First-principles data

crystal; symmetry; case; method; remark; formation energy [eV]
La2Ca3; R-3m; neutral H in an interstitial position (H_i), 35-atom host supercell, Ca-rich regime; PBEsol; -; -0.8
Al2Ga3ScN6; R3; neutral Ga self-interstitial (Ga_i), 48-atom cell, μ_i = μ_i(pure element); r2SCAN; -; 7.7
Pt9TiHf2; P4/mmm; neutral N in an interstitial position (N_i), 24-atom cell, μ_i = μ_i(pure element); LDA; doubtful: it includes the strain energy of another functional's geometry; 1.0
RuPt4NiGe4; Amm2; neutral Pt vacancy (site 2 of 2), 30-atom cell, from the pure elements; SevenNet-0 (machine-learned potential); -; 0.8